First-principles data

[RPBE on r²SCAN geometries] Al2Pt (No. 225), vacancy-assisted scandium migration, replacing aluminum, with an aluminum-site vacancy as its partner (remark: not checked against measurements): solute–vacancy binding energy (positive = attractive) = 0.18 eV
[r²SCAN] HfB2 (No. 191), vacancy-assisted silicon migration, replacing hafnium, with a hafnium-site vacancy as its partner (remark: not checked against measurements; may not be converged with the cell's size): solute–vacancy binding energy (positive = attractive) = 1.23 eV